At the rev-vdW-DF2 level, Al(N(CH3)2)2(CH3) adsorbed on Al-terminated Al3Ta(110) (remark: this method missed its lab check) shows an adsorption energy E_ads (negative = bound) of -2.88 eV and a formation energy taking Al(s), CH4(g), NH3(g) and H2(g) as the reference states of 1.03 eV.
According to PBEsol ΔSCF on r2SCAN+rVV10 geometries, a Co atom (in C6H5CoO; bonded to 6 C, and to 3 Ru of the surface) of reacted CoCp(CO)2 (split into C6H5CoO (on Ru) and CO (on Ru)) on clean Ru(0001) (adsorbate coverage of 0.99 per nm²) (remark: its lab check passed, but had no case like this; its calibration, in a metal, may not carry over; other products may be lower; less sure for a transition metal in a compound) has a Co 2p3/2 core-level binding energy relative to EF (calibrated against one experimental peak) of 778.80 eV.
At the r²SCAN level, the (110) facet of copper (space group Fm-3m) (16.4 Å slab model cut between planes separated by 1.26 Å, positions optimized in a (1×1) cell, copper site 2.45 Å deeper than the outermost atom) shows an atomic displacement along the outward surface normal from the bulk-truncated position of -0.02 Å, a displacement parallel to the surface from the ideal bulk site of 0.00 Å, a QTAIM atomic charge of 0.02 e and a closest Cu–Cu separation of 2.446 Å.
According to LAK + Boltzmann transport with a constant mean free path, Ti2ZrH4 (space group Fd-3m) (r2SCAN-relaxed structure) (remark: the same calculation in r2SCAN missed its lab check; its Fermi surface is small, so slight doping could change this greatly) has a normal Hall coefficient at 295 K (low field, negative for n-type conduction) of 86.0 ×10⁻¹⁰ m³/C.
At the r2SCAN molecular dynamics level, one impact of a neutral 75 eV Ar atom on monolayer of MoS2 (incident along the normal, aimed at a point 0.1 Å from the middle of the widest gap between the top atoms, on a line that passes 1.73 Å from S at the top and 1.87 Å from S at the top, slab at 0 K, depths below the host's highest atom, negative above it) (remark: one trajectory, not a mean) shows a projectile KE after 22.6 fs of 49.68 eV, a projectile KE after 31.3 fs of 43.00 eV, a projectile KE after 40.5 fs of 40.27 eV, a projectile KE after 53.7 fs of 49.73 eV and a projectile KE after 62.1 fs of 50.02 eV.
At the rev-vdW-DF2 level, Cu substituting for one Ir atom at a depth of 2.2 Å in Ir(111) shows a vertical position of Cu above the clean surface's outermost atoms of -2.24 Å, an off-site displacement of Cu of 0.06 Å, a d_min(Cu–Ir) of 2.68 Å, a Cu Bader charge of 0.37 e and a maximum relaxation distance of any host atom of 0.05 Å.
At the r2SCAN+rVV10 level, the etch step (*Ge)GeI3 → *GeI + GeI2(g) (GeI2 leaving) on Ge(111), with one H on each top Ge atom (1.25 nm² cell) (remark: its k-points omit Γ, so the gap may be too wide) shows a vacuum-aligned HOMO level of the starting slab of -5.19 eV, a slab LUMO energy vs. vacuum before the reaction step of -4.01 eV, a slab HOMO energy vs. vacuum after reaction, with any gas-phase product removed of -4.95 eV and a lowest unoccupied energy level of the slab relative to vacuum after the reaction step and removal of any gaseous product of -3.46 eV.
At the r2SCAN + spin-orbit coupling level, Pd3NaO4 (space group Pm-3n) (r2SCAN-relaxed structure) shows an average Fermi velocity of 3.53 ×10⁵ m/s.
According to HSE, low-density amorphous InGaZnO4 (4.75 g/cm³) containing one interstitial N2 molecule (mean over positions adjacent to cavities, electron chemical potential at the CBM, measured from N2 gas) (remark: a learned potential made the glass; not checked against measurements; without dispersion) has a defect formation energy, q = 0 of -0.08 eV.
According to r2SCAN + Boltzmann transport with a constant mean free path, Ir3LaB2 (space group P6/mmm) (r2SCAN-relaxed structure) (remark: this method missed its lab check; so anisotropic that a polycrystal's value can lie far from the mean) has a Hall carrier density at 295 K from the absolute value of the average Hall coefficient of 1.97 ×10²² cm⁻³ and a Hall mobility per nanometre of carrier mean free path (T = 295 K) of 1.83 cm2/V·s.
According to ωB97M-V/SMD//B3LYP-D4, AcOOH-mediated oxidation of the silicon model compound Si(SiH3)F2–SiH3 at its Si–Si bond in water (3 additional explicit water molecules, 1 M etchant, stepwise oxidation) (remark: this method missed its lab check; the change with temperature is unreliable) has a ΔG‡ at 80 °C (maximum rise in G from the reactants or any prior minimum) of 68.9 kJ/mol and a decadic logarithm of the Eyring–Polanyi rate per bond in s⁻¹ at 80 °C with etchant at 1 mol dm⁻³ of 2.7.
At the LC-ωPBE-D3(BJ)/SMD//B3LYP-D4 level, the aqueous cleavage of the Si-H bond of Si(SiH3)3-H (a cluster model of silicon) by F⁻ with NH4⁺ (with 3 extra water molecules treated explicitly, 1 mol L⁻¹ preassembled etchant, via an associative pathway) (remark: this method missed its lab check) shows a ΔG‡ at 25 °C (maximum rise in G from the reactants or any prior minimum) of 106.0 kJ/mol and a log10 of the per-bond transition state theory rate in s⁻¹ at 25 °C with 1 M preformed etchant complex of -5.8.
At the r2SCAN + transition-state theory with r2SCAN vibrations level, Al3Cu2 (space group P-3m1) (0.2 atomic percent excess copper) (remark: this method missed its lab check on diffusion in compounds; a lower path may exist) shows an activation energy for net-transport (non-tracer) diffusion of Al along the c axis at 300 °C of 1.23 eV, a log10 of the mass-transport (non-tracer) diffusion coefficient of Al along the c axis in cm²/s at 100 °C of -18.8, a log10 of the mass-transport (non-tracer) diffusion coefficient of Al along the c axis in cm²/s at 300 °C of -13.1, a log10 of the mass-transport (non-tracer) diffusion coefficient of Al along the c axis in cm²/s at 400 °C of -11.5, a D0 of Al for net transport (not tracer), ∥ c of 0.005 cm²/s and a ΔV* for Al diffusion ∥ c (net transport, not tracer) of 0.85 atomic volumes.
At the PW6B95-D3(BJ)//ωB97X-D3(BJ) level, the gas-phase reaction MoOF4 + SiH(OSiH3)3 → MoH(OSi(OSiH3)3)F4 (second reactant: a molecular model of a hydride; surface modeled: silica) (remark: not checked against measurements) shows a ΔrH(298 K) of -4.9 kJ/mol.
According to DD-PBE0, a substitutional nitrogen impurity (N_O) in an amorphous oxide of In and Ga in the atomic ratio 3:1 (first shell of the O site before the defect is introduced: Ga at 1.97 Å, In at 2.12, 2.19 and 2.32 Å) (remark: a learned potential made the glass; not checked against measurements, and a related check on crystals missed; a single hole may be bound too weakly; one site in one model) has a (+1/0) donor level below the conduction band of 0.68 eV, a (0/-1) acceptor level below the conduction band of 0.60 eV, a (+1/0) donor level above the valence band of 2.42 eV and a (0/-1) acceptor level above the valence band of 2.50 eV.
According to HSE, a Si₂Ge≡Si• defect at a HfO2/SiO2 dielectric on Si0.75Ge0.25(001) pseudomorphic to Si (0.4 Å into the Si0.75Ge0.25 from interface 1, the upper (001) face of Si0.75Ge0.25 against SiO2, total charge +1, reaction: Si-H + H in a bond of the channel → bare Si + H2) (remark: one path at one site in one model; this method missed its lab check) has an Ea,rev of 0.57 eV.